Calculations on Sn$_{2}$GeN$_{4}$ (Imma, no. 74) with DFT-r2SCAN (remark: doubtful: two programs disagree under PBEsol) yield a Ge$_{3}$N$_{4}$–Sn$_{3}$N$_{4}$ mixing energy (Fd-3m endmembers as reference) of 56.64 meV/atom.